r²SCAN run on V2IrN (R-3m) finished: bare intraband plasma frequency ħω_p = 5.69 eV, lowest principal unscreened plasma frequency = 3.88 eV, ħω of the lowest plasmon = 12.23 eV, LSPR quality factor −ε′/ε″ (λ = 633 nm) = 0.31, solar absorptivity of the opaque material = 33 %, daylight transmittance of a 10 nm film = 15 %